Compound, System, Theory, Remark, Result
additional N atom in a-Ta75Si25, "one cell, ground-state site, nearest neighbors Ta at 2.12, 2.13, 2.16, 2.17, 2.25 and 2.38 Å", r²SCAN, "a most stable site has a host atom moved to another place, and a lower one may have been missed; a learned potential made the glass", "nitrogen vibrational wavenumber in the fixed host (lowest of three modes) 406 cm-1; N vibrational frequency (host atoms fixed, middle of three modes) 546 cm-1; ω_max of the three N vibrational modes in the frozen-host approximation 611 cm-1"
saddle point for N diffusing into ferromagnetic Co(0001), "most weakly bound N adatom at a coverage of 10.5 atoms/nm² (5 per cell), the rest remaining adsorbed, between its most stable surface site and its most stable subsurface site within 2.15 Å of the surface", rev-vdW-DF2, -, "lower of the two N vibrational frequencies perpendicular to the path (host atoms fixed) 733 cm-1; N local vibrational mode (LVM) frequency, higher of two normal to the migration path, host frozen 883 cm-1"
the transition state for diffusion of N into the Si-terminated NbSi2(10-12) surface, "the most weakly bound atom of an adsorbed layer of 4.9 N atoms/nm² (5 per cell), with the others left on the surface, between its most stable site on the surface and that up to 2.15 Å deep", rev-vdW-DF2, -, "lower of the two N vibrational frequencies perpendicular to the path (host atoms fixed) 284 cm-1; N local vibrational mode (LVM) frequency, higher of two normal to the migration path, host frozen 838 cm-1"